Within r²SCAN+D3(BJ), a neutral vacant selenium site (Va_Se) (next to 2 Cu, 1 Rh and 1 Se) in Cu2RhSe4 in P2/m (28 atoms per supercell) is found to have a D(E) averaged from about 0.4 eV below to about 0.4 eV above EF of 0.440 states/eV per atom.

Cu3Au3In2 in Pmmm was studied in r2SCAN, where its atomic volume equals 16 Å^3/atom.